Q: What does optPBE-vdW give for hexagonal Cu2Sc3Zn3 [#189]?
A: The density of electronic states g(E) within roughly 0.4 eV on either side of the Fermi level is 0.837 states/eV per atom.

Q: What does DFT-r2SCAN give for an In-for-Al substitution in AlN3Ti4 MAX phase (doped with 25% indium)?
A: The a-axis lattice constant is 2.989 Å, the c-axis lattice parameter is 23.55 Å, the ⟨dNN⟩ (dopant site, 12-fold coordination) is 2.982 Å and the relative change in mean atomic volume is 1.223 %.

Q: What does DFT-r2SCAN give for monoclinic Cs2K2PSb3Zn4 [#8]?
A: The formation energy is -0.50 eV per atom.

Task: estimate the SOGGA result for orthorhombic Hf4O (110) [#43] (thickness t = 14.9 Å).
Answer: E_vac − EF 3.42 eV